formula  symmetry  theory  hole effective mass (harmonic mean over directions) [m₀]  Ba$_{3}$Si$_{6}$N$_{2}$O$_{12}$–Sr$_{3}$Si$_{6}$N$_{2}$O$_{12}$ mixing energy (P$\bar{3}$ endmembers as reference) [meV/atom]
Ba$_{2}$SrSi$_{6}$N$_{2}$O$_{12}$  P3, No. 143  PBEsol  1.979  1.855